{"formula": "amorphous SiO2 with one OH group to six Si (modelled as Si36O75H6)", "case": "reaction Si-O + CH3OH → Si-OCH3 + H-O of one molecule with one Si-O bond, at one 1.64 Å bond picked as typical, with the attacked Si bonded to 4 O, and the leaving O to 2 Si at an angle of 132° to the bond", "xc": "PBE0-D3(BJ) on r²SCAN+rVV10 geometries", "remark": "barely checked against measurements; the glass is a bond-switching model; probably about 0.2 eV too low, to judge by coupled cluster on molecules; leaves out any barrier to the bond's final parting", "activation barrier (from the molecule's lowest state beside the bond) [eV]": 2.08}